Computed values

| Compound | Symmetry | Case | Method | Remark | Compression modulus [GPa] | experimental value |
|---|---|---|---|---|---|---|
| cubic ruthenium diselenide | Pa-3 | - | DFT-PBEsol | - | 161 | - |
| trigonal TaSi3C4 | P3m1 | - | DFT-PBEsol | - | 215 | - |
| LiZnN | F-43m | - | DFT-PBEsol | - | 128 | - |
| trigonal TiNb2 | P-3m1 | same cell size and shape as TiW2 | DFT-PBEsol | - | 219 | - |
| trigonal Pb2MgS3 | P-3m1 | - | PET-OMAD-S (machine-learned potential) | - | 60 | - |
| tetragonal NiRhAl2 | P4/mmm | - | DFT-PBEsol | - | 191 | - |
| orthorhombic titanium orthosilicate | Cmmm | - | DFT-PBE | - | 236 | - |
| tetragonal Ru2GeTi | P4/mmm | - | DFT-PBEsol | - | 237 | - |
| tetragonal PtAgCu2 | I-4m2 | - | MACE-MPA-0 (machine-learned potential) | - | 137 | - |
| hexagonal KZnAs | P63/mmc | - | DFT-PBEsol | - | 35 | - |
| B2PN | Cm | - | PET-OMAD-S (machine-learned potential) | - | 222 | - |
| cubic carbon | Fd-3m | at a pressure of 9 GPa | PET-OMAD-S (machine-learned potential) | - | 460 | C (diamond, Fd-3m) at ambient pressure: bulk modulus = 443 GPa (polycrystal, CVD diamond) |
| cubic Ga4SbAs3 | P-43m | - | DFT-PBEsol | - | 64 | - |
| Zn2SSe | P3m1 | -1% biaxial strain in the (0001) plane | DFT-PBEsol | - | 76 | - |
| delafossite InCuO2 | - | - | DFT-PBEsol | - | 137 | - |
| V3HfCN3 | P4mm | - | SevenNet-0 (machine-learned potential) | - | 247 | - |
| rhombohedral Nb2Mo3 | R-3m | - | DFT-PBEsol | - | 240 | - |
| cubic Mg4TlAg3 | Im-3m | - | RPBE | - | 50 | - |
| KI | Fm-3m | - | DFT-PBEsol | - | 13 | bulk modulus = 11.7 GPa (NaCl structure, 298 K, adiabatic) |
| orthorhombic osmium disulfide | Pnnm | - | PET-OMAD-S (machine-learned potential) | - | 170 | - |
| B2 RhGa | Pm-3m | - | PET-OMAD-S (machine-learned potential) | - | 188 | - |
| CuAu-type InGaAs2 | - | - | DFT-PBEsol | - | 61 | - |
| NbMo2Al | P4/mmm | - | SevenNet-0 (machine-learned potential) | doubtful: it relaxed to a cell whose proportions differ from the given one's by over 8% | 183 | - |
| tetragonal Y2SbP | P4/mmm | - | DFT-PBEsol | - | 75 | - |